1. ordered Sr0.25Ca0.75Po in No. 221, +1.5% biaxial strain in the (110) plane, other dimensions held: PET-MAD-S 1.6 (machine-learned potential) strain energy 4.266 meV per atom, direction-averaged in-plane stress σ_ip (positive for tension) 1.235 GPa
2. CuHg2AlSe4 in No. 8, -1% uniaxial strain along [001]: SG4 strain energy 0.371 meV per atom, axial stress under uniaxial loading (tensile positive) -0.448 GPa